First-principles data

crystal  space group  case  measured  functional  result
InSbO4  #60  spin-unpolarized  InSbO4 (tetragonal, P42/mnm): density 6.89 g/cm³ (calculated from lattice parameters)  DFT (r2SCAN)  density 6.85 g/cm³; cohesive energy 4.44 eV/atom
ZnNbF6  #2  -  -  DFT (r2SCAN)  density 4.51 g/cm³; energy above competing phases 34 meV/atom; cohesive energy 4.63 eV/atom
YSn2TaN4  #61  -  -  r²SCAN+rVV10  net magnetic moment 0.00 μB/atom
Ir2Si3Te3  #148  -  -  r²SCAN+D4  calculated band gap 1.14 eV